Computed values

Y3O4F (space group C2/c) by DFT-HSE06 -> calculated band-gap energy 4.0 eV
CSe2 (space group Cmce) by HSE06+D3 -> calculated band-gap energy 2.6 eV
Ra7Th(BO3)6 (space group R-3, #148) by DFT-r2SCAN -> calculated band-gap energy 4.3 eV
NaAg3Sc4S8 (space group R-3m) by HSEsol -> calculated band-gap energy 2.1 eV
NaBiSe2 (space group P41212) by DFT-HSE06 -> calculated band-gap energy 1.3 eV
Sr4HfO6 (space group R-3c, #167) by an optimally tuned hybrid with spin-orbit coupling -> calculated band-gap energy 6.2 eV
Al2TeO6 (space group P42/mnm, #136) by DFT-HSE06 -> calculated band-gap energy 4.4 eV
Ti3SiC2 MAX phase by DFT-r2SCAN -> calculated band-gap energy 0.0 eV; vs measured: band gap 0 eV (a metal, no gap)